Calculated properties

- hydroxylated m-HfO$_2$($\bar{1}$11) with 2.3 terminal OH, 2.3 bridging OH and 2.3 H$_2$O per nm², surface Hf atom (bonded to 6 O, and to N of the adsorbate; 1.9 Å below the adsorbate-free surface's top heavy atom) beside intact adsorbed Hf(NMe2)4, coverage 0.76 × 10¹⁴ cm⁻²: r2SCAN ΔSCF on r2SCAN+rVV10 geometries (remark: its lab check passed, but had no case like this; at best metastable, as a reacted form is lower; a bond of the surface opens; less sure for a transition metal in a compound) Hf 4f7/2 core-level shift with respect to the substrate line 0.06 eV, initial-state term of ΔE$_B$(Hf 4f7/2) relative to the substrate line 0.09 eV, screening component of the substrate-referenced hafnium 4f7/2 binding-energy shift -0.03 eV